r²SCAN with hybrid band edges predicts that the amorphous La₀.₆Si₀.₄O₁.₂₄N₀.₃₁–4H-SiC interface (remark: a learned potential made the glass; this method failed a lab check: barrier for electrons) has a CBO (insulator relative to the semiconductor) of 0.925 eV.
r²SCAN+rVV10 predicts that CoAl₂O₄(100) on top of monoclinic Al₂O₃(100) has a W_sep of 1.36 J m-2, a minimum distance across the interface d_min of 1.79 Å and a dipole potential step across the interface of 0.0550 eV.
r²SCAN+rVV10 predicts that KNbO₃(100) on top of BaSnO₃(100) has a W_sep of 1.18 J m-2, a minimum distance across the interface d_min of 2.07 Å and a dipole potential step across the interface of -2.23 eV.
r²SCAN+rVV10 with HSE06 band edges gives BaF₂(111) grown on InP(111)A, coincidence cell 3 a VBO (film relative to the substrate) of -5.49 eV and a CBO (film relative to the substrate) of 1.96 eV.
HSE06 + spin-orbit coupling predicts that the CdSe₁₋ₓTeₓ (x = 0.875)/HgₓMg₁₋ₓTe (x = 0.375) heterojunction, pseudomorphic on MgTe(110) has a CBO (second layer relative to the first layer) of 0.134 eV, a VBO (first layer relative to the second layer) of 0.145 eV, a computed band gap of the first layer of 1.17 eV and a computed band gap of the second layer of 1.45 eV.
r²SCAN+rVV10 gives Al(111) on top of MgTa₂O₆(101), coincidence cell 2 (remark: this method failed a lab check: work of separation) a W_sep of 0.760 J m-2.
r²SCAN+rVV10 gives Ca₃GeO(110) on top of MoSe₂(0001) a W_sep of 0.679 J m-2, a minimum distance across the interface d_min of 2.72 Å and a dipole potential step across the interface of -1.57 eV.
r²SCAN+rVV10 gives CuAlS₂(110) on top of GaP(110) a W_sep of 1.65 J m-2, a minimum distance across the interface d_min of 2.23 Å and a dipole potential step across the interface of 0.137 eV.
r²SCAN+rVV10 predicts that P63/mmc PdTe(10-10) on R-3m CdCl2(0001) (remark: this method failed a lab check: work of separation) has a W_sep of 0.213 J m-2.
r²SCAN+rVV10 with HSE06 band edges predicts that I4/mmm In(001) on P21/c HfO2(11-1) (remark: this method failed a lab check: a barrier's change between two metals on one substrate) has an electron injection barrier of 1.82 eV and a hole injection barrier of 3.84 eV.
r²SCAN+rVV10 predicts that In(001) on top of PrN(100) (remark: this method failed a lab check: work of separation) has a W_sep of 1.18 J m-2.
r²SCAN+rVV10 with HSE06 band edges gives hexagonal CdSe(101̄0) grown on BaWO₄(101) a VBO (film relative to the substrate) of 2.19 eV and a CBO (film relative to the substrate) of -2.57 eV.
r²SCAN+rVV10 with HSE06 band edges predicts that NiSi₂(111) on top of NaF(100) (remark: this method failed a lab check: a barrier's change between two metals on one substrate) has an electron injection barrier of 2.31 eV and a hole injection barrier of 6.53 eV.
r²SCAN+rVV10 predicts that Os₂ScZr (P4/mmm) (partner: MgO(001)) has an interfacial adhesion work with MgO(001) computed using r2SCAN+rVV10 of 1.56 J m-2.
a dielectric-dependent hybrid + spin-orbit coupling predicts that the PbGeO₃/NaSbO₃ heterojunction, pseudomorphic on LaAlO₃(001) (remark: this method failed a lab check: barrier for electrons) has a CBO (second layer relative to the first layer) of 1.22 eV.
r²SCAN+rVV10 predicts that Co₂FeAl(111) on top of BAs(111)B has a minimum distance across the interface d_min of 1.89 Å and a dipole potential step across the interface of -1.12 eV.